Si(110) surface with each topmost Si atom bonded to one H atom, etch step (*Si)(*SiH)2SiCl + H2O(g) → (*Si)(*SiH)SiCl(OH) + *SiH2 (H2O breaking the Si-Si chain bond), 1.25 nm² cell by RPBE//r2SCAN+rVV10 (remark: r2SCAN+rVV10 missed its lab check on barriers) => ΔE‡ relative to the adsorbed reactants 2.69 eV, ETS (relative to separated reactants) 2.70 eV, backward barrier 1.50 eV